- first-formed intermediate in the aqueous reaction of H3PO4 with the HfO2 model cluster Hf(OH)3-OHf(OH)3 that cleaves the hafnium–oxygen bond, 2 further explicit waters, etchant at 1 mol/L, a path on which the metal first binds the new group; at this point: with the bond whole and a new group other than water on the metal: ωB97M-V/SMD//B3LYP-D4 Hf-O Wiberg bond order (bond to the leaving group) 0.84, intrinsic atomic orbital charge on the central Hf 1.73 e, intrinsic atomic orbital charge on the leaving O -0.84 e